DFT results

Calculations on H2O2 at bare θ-TaN(0001) with Ta termination (coverage 1.12 per nm², reacted: split into 2 × OH (on Ta), 1 O-O bond opened) with vdW-DF2 (remark: the surface is metastable, as it has a lower form) yield a shortest interfacial O-Ta bond, adsorbate O to substrate Ta of 2.24 Å.